Simulation summary

At the r2SCAN+rVV10 level, the band of the rock of CH3 bonded to Si (mixed with the antisymmetric Si-C stretch of CH3 bonded to Si; the 2nd highest in wavenumber of 3 such; 2 modes per cell) at the reacting site after the step SiMe3(NMe2) → SiMe3* + NMe2* on bare α-quartz SiO2(0001), closed by siloxane bridges (1.4 nm² cell) (remark: not checked against measurements; the product may have lower forms) shows an infrared intensity I⊥ (per cell, field perpendicular to the surface plane) of 3.5 km/mol.